Computed values

a-La$_2$O$_3$ on a-HfO$_2$, Hf atom (bonded to 7 O at 1.94 to 2.76 Å; 0.8 Å into the amorphous HfO2 from the interface) in a stack; hybrid DFT (HSE06) (remark: one small model of the interface); IAO-derived net atomic charge q(Hf) in the ground state 1.51 e
Hf$_{0.5}$Zr$_{0.5}$O$_2$ (orthorhombic, (100) orientation) on SiO$_2$ (amorphous), Hf atom (bonded to 6 O at 2.10 to 2.34 Å and 1 Si at 2.83 Å; 1.9 Å from the defect's centre; 1.3 Å into the orthorhombic Hf0.5Zr0.5O2 from the interface) at an O vacancy (charge -1; spin moment 1 μB; 0.3 Å into the orthorhombic Hf0.5Zr0.5O2 from the interface) in a stack; hybrid DFT (HSE06) (remark: one small model of the interface; the alloy is an ordered stand-in); IAO-derived net atomic charge q(Hf) in the ground state 1.26 e
HfO2 on Ga-terminated GaAs(001), Hf atom (bonded to 7 O at 2.05 to 2.38 Å and 1 H at 2.43 Å; 2.3 Å into the amorphous HfO2 from the interface) in a stack; hybrid DFT (HSE06) (remark: one small model of the interface); IAO-derived net atomic charge q(Hf) in the ground state 1.52 e